DFT results

RPBE on r²SCAN geometries gives the recoil ejection of O from the surface of bare rutile SnO2(110) (kick 25° from the outward normal at a random open azimuth to the O atom, which has 2 O-Sn bonds to the surface and is outermost, 1.29 nm² cell at 0 K) (remark: not checked against measurements; not converged with the k-mesh) an E<sub>removal</sub> (neutral O to infinite separation, unrelaxed) of 4.88 eV. RPBE on r²SCAN geometries gives the recoil ejection of Br from the surface of Br-modified Mo(110) (3.6 Br nm⁻² added to the bare surface) (T = 0 K, cell area A = 0.84 nm², outward recoil ⊥ surface, outermost Br bound to 3 substrate Mo atoms) (remark: the same calculation in r2SCAN missed its lab check on differences between elements' cohesive energies) an E<sub>removal</sub> (neutral Br to infinite separation, unrelaxed) of 3.58 eV.